Computed values

Compound, Symmetry, Case, Theory, Remark, Result, observed
GaPd₂, Pnma, -, r²SCAN, -, density 10.71 g/cm³; decomposition energy (negative if stable) -35 meV per atom; atomization energy per atom 4.32 eV/atom; N(E_F) 0.40 per eV per atom, -
Sb₂OTe₂, P4/nmm, (210) facet, r2SCAN+rVV10, perhaps lowered by a distortion, γ_surf 0.2 J m⁻², -
Ac4As3S, Cmmm, -, r²SCAN, -, net magnetic moment μ 0.0 Bohr magnetons per atom, -
ZnS, P6₂22, "temperature: 600, bands: hse06, doping: 20", "Boltzmann transport at a constant relaxation time (r2SCAN's bands fitted to HSE06's, with spin-orbit coupling)", -, "Seebeck coefficient at 600 K and a hole concentration of 10²⁰ cm⁻³ in the constant relaxation time approximation 227 μV/K; hole conductivity effective mass m*_c (p = 10²⁰ cm⁻³, T = 600 K) 0.54 m_e; Fermi surface complexity factor at 600 K for a hole concentration of 10²⁰ cm⁻³ 3.7; p-type power factor maximised over carrier concentration at 600 K for a 10 fs scattering time 35.8 μW/(cm K²); maximum p-type power factor along the best axis at 600 K (τ = 10 fs) 76.3 μW/(cm K²); best-to-worst-axis S²σ ratio at 600 K, at the hole concentration that maximizes the best-axis S²σ 4.7", -
Hg₂CuBS₄, I-4, -, r²SCAN, -, density 6.52 g/cm³; decomposition energy (negative if stable) 34 meV per atom; atomization energy per atom 3.16 eV/atom, -
SnHf₃O₈, P2, -, r2SCAN+rVV10, -, ΔH_f -3.3 eV/atom, -
Ag₁₅Sr₂Na₂, R-3m, (01-12) facet, r²SCAN, -, work function 3.4 eV, -
NiCo, R-3m, -, r²SCAN, -, largest site-resolved magnetic moment 1.96 μB; magnetization 1.39 T; absolute value of the spin polarization at E_F 73 %; magnetic energy difference ΔE = E_other − E_FM (lowest-energy other order) 95 meV per magnetic atom, "NiCo (Fm-3m): ordered moment = 1.8 μB (for Co, neutron diffraction), saturation moment per atom = 1.2 μB (extrapolated to 0 K and infinite field, magnetic induction)"